Calculated properties

NaMnZn2F7 (Imma)
functional: PBE+U
ΔEf: -2.76 eV per atom

SnTiO2Te (Pmm2)
functional: DFT-LDA
ΔEf: -1.58 eV per atom

KBiZr2O6 (P4/mmm)
functional: DFT (PBE)
ΔEf: -2.48 eV per atom

VNbS4 (Pmma)
functional: DFT (PBE)
ΔEf: -0.69 eV per atom

GeSiS2Se2 (C2), C2 ordering, 50% unlike pairs
functional: DFT (r2SCAN)
ΔEf: -0.49 eV per atom

InB4N3As2 (Cm)
functional: rev-vdW-DF2
ΔEf: -0.13 eV per atom

Pb5C3Ge2 (R3m)
functional: DFT (PBE)
ΔEf: 1.06 eV per atom

Sr2InVS6 (Pmm2)
functional: DFT (r2SCAN)
ΔEf: -1.37 eV per atom

ordered Hf0.5Zr0.5O2 (R-3m)
functional: DFT (PBEsol)
ΔEf: -3.57 eV per atom

Cd3Zn2Se4Te (Cm)
functional: PET-OMat-S (machine-learned potential)
ΔEf: -0.61 eV per atom

PbSiP2 (R3m)
functional: DFT-LDA
remark: doubtful: it includes the strain energy of another functional's geometry
ΔEf: 0.08 eV per atom

Mg2ZrGeO6 (Pmm2)
functional: DFT-LDA
remark: doubtful: it includes the strain energy of another functional's geometry
ΔEf: -2.69 eV per atom

W2O5 (Cmmm)
functional: DFT-LDA
ΔEf: -2.55 eV per atom
observed: W2O5 (phase not stated): formation enthalpy -337.9 kcal/mol, or -2.093 eV/atom (298 K)

CaCoF4 (C2/c)
functional: PBE+U
ΔEf: -3.27 eV per atom

Tl2PbSnI6 (P4/mmm)
functional: r2SCAN+rVV10
ΔEf: -0.75 eV per atom

Sn2GeSi3N8 (Pm)
functional: DFT-LDA
remark: doubtful: it includes the strain energy of another functional's geometry
ΔEf: -0.73 eV per atom

Cr3NiBi4 (P-3m1)
functional: DFT (PBEsol)
ΔEf: 0.34 eV per atom

SnSe2, two-dimensional (2D) nanosheet
functional: DFT (PBE)
ΔEf: -0.31 eV per atom

CuCo (P3m1)
functional: PET-OMat-S (machine-learned potential)
ΔEf: 0.06 eV per atom

ZrTi4N5 (R-3m)
functional: DFT (PBEsol)
ΔEf: -1.92 eV per atom

SrCaSn2O6 (Imm2)
functional: DFT-LDA
ΔEf: -2.57 eV per atom

AgGaO2 (P4/mmm)
functional: PBE+D3(BJ)
ΔEf: -0.69 eV per atom

InGe2TaTe8 (Cm)
functional: optB88-vdW
remark: doubtful: it includes the strain energy of another functional's geometry
ΔEf: -0.10 eV per atom

CdSnSeTe (P4/mmm)
functional: PET-MAD-S 1.6 (machine-learned potential)
ΔEf: -0.42 eV per atom